First-principles data

* V6RuIr5 [Cmmm, No. 65]: DFT-r2SCAN elastic stiffness constant C44 133 GPa, elastic stiffness constant C55 135 GPa, elastic stiffness constant C66 181 GPa
* Cu2C4N2H4SI2 [P-1, No. 2]: r2SCAN+rVV10 elastic stiffness constant C45 -2.8 GPa, elastic stiffness constant C46 3.0 GPa, elastic stiffness constant C56 -0.4 GPa
* TaW4Ge2Si8 [I4/mmm, No. 139]: DFT-r2SCAN elastic stiffness constant C11 387 GPa, elastic stiffness constant C12 140 GPa, elastic stiffness constant C13 97.4 GPa, elastic stiffness constant C33 515 GPa, elastic stiffness constant C44 208 GPa, elastic stiffness constant C66 206 GPa
* Ca2Pd3AgAs4 [P-4m2, No. 115]: DFT-r2SCAN elastic stiffness constant C11 119 GPa, elastic stiffness constant C12 69.7 GPa, elastic stiffness constant C13 85.3 GPa, elastic stiffness constant C33 137 GPa, elastic stiffness constant C44 26.3 GPa, elastic stiffness constant C66 19.3 GPa
* YZr2 [Cmcm]: DFT-r2SCAN elastic stiffness constant C44 36.5 GPa, elastic stiffness constant C55 32.6 GPa, elastic stiffness constant C66 33.7 GPa
* Mg2NiH4 (magnesium nickel hydride) [C2/c, No. 15]: DFT-r2SCAN elastic stiffness constant C44 42.7 GPa, elastic stiffness constant C55 44.4 GPa, elastic stiffness constant C66 34.5 GPa, elastic stiffness constant C15 8.7 GPa, elastic stiffness constant C25 4.3 GPa, elastic stiffness constant C35 -7.8 GPa
* Nb2S9 [P-1]: r2SCAN+rVV10 elastic stiffness constant C44 20.6 GPa, elastic stiffness constant C55 17.2 GPa, elastic stiffness constant C66 13.6 GPa, elastic stiffness constant C14 6.3 GPa, elastic stiffness constant C15 8.8 GPa, elastic stiffness constant C16 7.8 GPa
* In5Sn2Bi5 [C2/m, No. 12]: r2SCAN+rVV10 elastic stiffness constant C44 6.3 GPa, elastic stiffness constant C55 16.7 GPa, elastic stiffness constant C66 2.3 GPa, elastic stiffness constant C15 1.2 GPa, elastic stiffness constant C25 -8.4 GPa, elastic stiffness constant C35 10.8 GPa
* Ti4AuIn [Cmmm, No. 65]: DFT-r2SCAN elastic stiffness constant C11 150 GPa, elastic stiffness constant C12 90.8 GPa, elastic stiffness constant C13 131 GPa, elastic stiffness constant C22 186 GPa, elastic stiffness constant C23 93.0 GPa, elastic stiffness constant C33 149 GPa
* La2CuSbS5 [Ima2, No. 46]: DFT-r2SCAN elastic stiffness constant C11 124 GPa, elastic stiffness constant C12 46.0 GPa, elastic stiffness constant C13 52.8 GPa, elastic stiffness constant C22 101 GPa, elastic stiffness constant C23 38.8 GPa, elastic stiffness constant C33 94.7 GPa
* CrSbS3 (chromium antimony trisulfide) [P21/m, No. 11]: r2SCAN+rVV10 elastic stiffness constant C44 9.0 GPa, elastic stiffness constant C55 12.8 GPa, elastic stiffness constant C66 38.6 GPa, elastic stiffness constant C15 0.0 GPa, elastic stiffness constant C25 -1.0 GPa, elastic stiffness constant C35 0.0 GPa
* CuSO4·5H2O [P-1]: r2SCAN+rVV10 elastic stiffness constant C44 13.3 GPa, elastic stiffness constant C55 18.5 GPa, elastic stiffness constant C66 20.7 GPa, elastic stiffness constant C14 1.1 GPa, elastic stiffness constant C15 -1.9 GPa, elastic stiffness constant C16 3.9 GPa
* La2Be2O5 (lanthanum beryllate) [C2/c, No. 15]: DFT-r2SCAN elastic stiffness constant C46 -21.3 GPa
* Mg3AgGa12 [P4/mmm, No. 123]: DFT-r2SCAN elastic stiffness constant C11 83.0 GPa, elastic stiffness constant C12 48.4 GPa, elastic stiffness constant C13 49.5 GPa, elastic stiffness constant C33 83.9 GPa, elastic stiffness constant C44 -0.4 GPa, elastic stiffness constant C66 8.1 GPa
* Cu3GaV4O14 [P1]: r2SCAN+U elastic stiffness constant C44 43.4 GPa, elastic stiffness constant C55 44.0 GPa, elastic stiffness constant C66 32.9 GPa, elastic stiffness constant C14 -3.0 GPa, elastic stiffness constant C15 -7.1 GPa, elastic stiffness constant C16 -28.7 GPa
* H5As3O10 (triarsenic acid) [P-1, No. 2]: r2SCAN+rVV10 elastic stiffness constant C11 108 GPa, elastic stiffness constant C12 3.5 GPa, elastic stiffness constant C13 26.5 GPa, elastic stiffness constant C22 68.7 GPa, elastic stiffness constant C23 17.3 GPa, elastic stiffness constant C33 49.8 GPa
* Y2Ti2O7 (yttrium dititanate) [C2/m, No. 12]: DFT-r2SCAN elastic stiffness constant C46 18.5 GPa
* CoSeO3·H2O [P21/c, No. 14]: r2SCAN+U+rVV10 elastic stiffness constant C11 113 GPa, elastic stiffness constant C12 35.8 GPa, elastic stiffness constant C13 10.6 GPa, elastic stiffness constant C22 106 GPa, elastic stiffness constant C23 15.8 GPa, elastic stiffness constant C33 32.0 GPa
* HP-vanadyl pyrophosphate: r2SCAN+U elastic stiffness constant C44 51.3 GPa, elastic stiffness constant C55 49.5 GPa, elastic stiffness constant C66 117 GPa
* CsUO2(SeO3)Cl [P21/c, No. 14]: DFT-r2SCAN elastic stiffness constant C11 77.9 GPa, elastic stiffness constant C12 7.7 GPa, elastic stiffness constant C13 5.5 GPa, elastic stiffness constant C22 22.8 GPa, elastic stiffness constant C23 10.9 GPa, elastic stiffness constant C33 12.6 GPa
* YPdP [Pnma]: DFT-r2SCAN elastic stiffness constant C44 74.1 GPa, elastic stiffness constant C55 60.0 GPa, elastic stiffness constant C66 75.9 GPa
* MnCuAu2 [P4/mmm, No. 123]: DFT-r2SCAN elastic stiffness constant C11 145 GPa, elastic stiffness constant C12 135 GPa, elastic stiffness constant C13 131 GPa, elastic stiffness constant C33 163 GPa, elastic stiffness constant C44 65.6 GPa, elastic stiffness constant C66 80.7 GPa
* BI3 (boron triiodide) [P63/m, No. 176]: r2SCAN+rVV10 elastic stiffness constant C11 19.2 GPa, elastic stiffness constant C12 3.1 GPa, elastic stiffness constant C13 4.0 GPa, elastic stiffness constant C33 13.4 GPa, elastic stiffness constant C44 4.0 GPa
* AgCuCdSnSe4 [I-4]: r2SCAN+rVV10 elastic stiffness constant C11 68.3 GPa, elastic stiffness constant C12 50.8 GPa, elastic stiffness constant C13 51.7 GPa, elastic stiffness constant C33 76.1 GPa, elastic stiffness constant C44 21.3 GPa, elastic stiffness constant C66 25.2 GPa
* Ba5GaI5 [C2/m, No. 12]: r2SCAN+rVV10 elastic stiffness constant C11 18.8 GPa, elastic stiffness constant C12 5.0 GPa, elastic stiffness constant C13 6.2 GPa, elastic stiffness constant C22 55.1 GPa, elastic stiffness constant C23 3.8 GPa, elastic stiffness constant C33 31.3 GPa
* Pd4CuAg [P4/mmm, No. 123]: DFT-r2SCAN elastic stiffness constant C11 253 GPa, elastic stiffness constant C12 96.0 GPa, elastic stiffness constant C13 148 GPa, elastic stiffness constant C33 195 GPa, elastic stiffness constant C44 78.6 GPa, elastic stiffness constant C66 30.2 GPa
* ZnIn2Te2Se2 [P1, No. 1]: r2SCAN+rVV10 elastic stiffness constant C45 0.0 GPa, elastic stiffness constant C46 0.0 GPa, elastic stiffness constant C56 0.6 GPa
* Mn3GeC [Pm-3m]: DFT-r2SCAN elastic stiffness constant C11 211 GPa, elastic stiffness constant C12 43.3 GPa, elastic stiffness constant C44 50.1 GPa
* C15H8BrNS2 [P-1, No. 2]: r2SCAN+rVV10 elastic stiffness constant C24 -0.6 GPa, elastic stiffness constant C25 -0.5 GPa, elastic stiffness constant C26 2.7 GPa, elastic stiffness constant C34 -0.7 GPa, elastic stiffness constant C35 9.1 GPa, elastic stiffness constant C36 -0.9 GPa
* Sc3CrC3 [Cmcm, No. 63]: DFT-r2SCAN elastic stiffness constant C11 282 GPa, elastic stiffness constant C12 118 GPa, elastic stiffness constant C13 77.0 GPa, elastic stiffness constant C22 235 GPa, elastic stiffness constant C23 63.6 GPa, elastic stiffness constant C33 320 GPa
* Sr3Sn2As4 [C2/c, No. 15]: r2SCAN+rVV10 elastic stiffness constant C11 81.0 GPa, elastic stiffness constant C12 35.1 GPa, elastic stiffness constant C13 18.2 GPa, elastic stiffness constant C22 76.7 GPa, elastic stiffness constant C23 15.2 GPa, elastic stiffness constant C33 90.8 GPa
* VFeRuSi [F-43m, No. 216]: DFT-r2SCAN elastic stiffness constant C11 297 GPa, elastic stiffness constant C12 190 GPa, elastic stiffness constant C44 123 GPa